## Sr<sub>3</sub>Eu<sub>3</sub>Mg<sub>2</sub>Si<sub>4</sub>O<sub>16</sub> (P2/c, monoclinic)
r2SCAN results
shear elastic modulus: 63 GPa
elastic modulus: 159 GPa

## NaCr<sub>2</sub>RhO<sub>8</sub> (C2/m, monoclinic)
r²SCAN+U results
shear elastic modulus: 30 GPa
elastic modulus: 73 GPa

## Ta5Ru3 (Im-3m)
r2SCAN results
shear elastic modulus: 92 GPa
elastic modulus: 246 GPa

## Mg2MnPd3Te3 (Imm2)
r2SCAN results
shear elastic modulus: 22 GPa
elastic modulus: 61 GPa

## BeGaBO<sub>4</sub> (I-4, tetragonal)
r2SCAN results
shear elastic modulus: 96 GPa
elastic modulus: 245 GPa

## NaPt<sub>3</sub>O<sub>6</sub> (Cmmm, orthorhombic)
PBEsol results
shear elastic modulus: 69 GPa
elastic modulus: 184 GPa

## IrGe<sub>2</sub> (Fm-3m, cubic)
r²SCAN+rVV10 results
shear elastic modulus: 24 GPa
elastic modulus: 69 GPa

## Cs2Zn3Te4 (Ibam)
r2SCAN results
shear elastic modulus: 12 GPa
elastic modulus: 30 GPa

## Mo<sub>2</sub>O<sub>5</sub>Cl<sub>2</sub> (Cmc2<sub>1</sub>, orthorhombic)
r2SCAN results
shear elastic modulus: 12 GPa
elastic modulus: 28 GPa

## InRhO3 (R-3)
r2SCAN results
shear elastic modulus: 71 GPa
elastic modulus: 189 GPa

## Mg<sub>2</sub>AlB<sub>6</sub> (P6/mmm, hexagonal)
r2SCAN results
shear elastic modulus: 133 GPa
elastic modulus: 317 GPa

## AuSi2Sb3 (Cc)
r2SCAN results
shear elastic modulus: 28 GPa
elastic modulus: 72 GPa

## CoBe<sub>7</sub> (Fm-3m, cubic)
r2SCAN results
shear elastic modulus: 91 GPa
elastic modulus: 225 GPa

## Dy<sub>6</sub>H<sub>8</sub>S<sub>5</sub> (R-3m, rhombohedral)
r²SCAN+rVV10 results
shear elastic modulus: 76 GPa
elastic modulus: 182 GPa

## yttrium nickelate (YNiO<sub>3</sub>) (P2<sub>1</sub>/c, monoclinic)
r²SCAN+U results
shear elastic modulus: 88 GPa
elastic modulus: 229 GPa

## Sc<sub>2</sub>GaGeO<sub>2</sub> (P-4m2, tetragonal)
PBEsol results
shear elastic modulus: 45 GPa
elastic modulus: 118 GPa